First-principles data

Calculations on a random alloy of Cu2Cd0.125Zn0.875GeS4 (space group Pmn21) with DFT-HSE06 yield a calculated band gap of 1.76 eV.
With r2SCAN with HSE06 band edges, we obtain for N on P's site in YP5 (space group P21/m) (site 2e at 0.28 0.25 0.89, in the growth that favours it most) a formation energy with Fermi level in mid gap of 1.58 eV.
Calculations on a dilute Sb solute in cubic SrPtGe (space group P2<sub>1</sub>3, No. 198) with DFT-r2SCAN (remark: it replaces Ge; with a chemical potential of -1.19 eV for the replaced atom) yield a heat of solution from its element of -1.19 eV.
Calculations on the (10-11) trigonal Ba<sub>3</sub>Sc<sub>2</sub>WO<sub>9</sub> surface (space group P-3m1, No. 164) (terminated by half a layer of BaO, with ScO<sub>2</sub> beneath, from the bulk band edges) with DFT-HSE06 yield an ionization potential of 5.61 eV.
Calculations on a Mg-on-Sr antisite defect in monoclinic Sr<sub>2</sub>MgTeO<sub>6</sub> (space group C2/m, No. 12) with r2SCAN with HSE06 band edges yield an emission width at 300 K (electron capture at charge +1) of 0.66 eV.
With r2SCAN with HSE06 band edges, we obtain for a vacancy on the Te sublattice in rhombohedral Ba<sub>4</sub>Nb<sub>2</sub>TeO<sub>12</sub> (space group R3m, No. 160) (in the growth regime where the defect forms most readily) a formation energy with Fermi level at valence band top (charge -1) of 6.06 eV, a formation energy with Fermi level at valence band top (charge -2) of 8.63 eV, a formation energy with Fermi level at valence band top (charge -3) of 12.24 eV, a formation energy with Fermi level at valence band top (charge -4) of 15.08 eV and a formation energy with Fermi level at valence band top (charge -6) of 22.00 eV.
With DFT-r2SCAN, we obtain for interstitial Ti diffusion in GaAs (q=+2, unpaired electrons: 2) a migration barrier (in all three dimensions) of 1.32 eV.
With DFT-HSE06, we obtain for Si on B's site in NaBS2 (space group R-3c) a transition level above valence band (+1/0) of 1.95 eV, a transition level below conduction band (+1/0) of 1.55 eV, a transition level above valence band (0/-1) of 2.13 eV and a transition level below conduction band (0/-1) of 1.36 eV.